Computed values

bare W(110), reaction Hf(NMe2)4 → C8H23HfN4* + H* (by C-H scission; Hf(NMe2)4 = tetrakis(dimethylamido)hafnium) at a full inhibitor layer of benzenethiol (bound by PhSH → C6H5* + S* + ½ H2; 2.0 per nm²), 1.48 nm² cell; r²SCAN+rVV10 (remark: an unconfirmed saddle); reacting C-H distance at the transition state: 1.51 Å; reacting H-W distance at the transition state: 2.15 Å; reacting C-W distance at the transition state: 3.15 Å
Ru (0001), bare, reaction Hf(OtBu)4 → C16H35HfO4* + H* (by C-H scission; Hf(OtBu)4 = tetrakis(tert-butoxo)hafnium) at a full inhibitor layer of acetylacetone (enol) (bound by Hacac → C5H7O2* + ½ H2; 2.5 per nm²), 1.57 nm² cell; r²SCAN+rVV10 (remark: the inhibitors move aside, over an unknown barrier); reacting C-H distance at the transition state: 1.72 Å; reacting H-Ru distance at the transition state: 1.66 Å; reacting C-Ru distance at the transition state: 2.29 Å